{"formula": "monoclinic Be3Zn3TeSe5", "sg": "Cm, #8", "xc": "DFT-PBEsol", "remark": "doubtful: it relaxed to a cell whose proportions differ from the given one's by over 8%", "me* [m_e]": 0.35}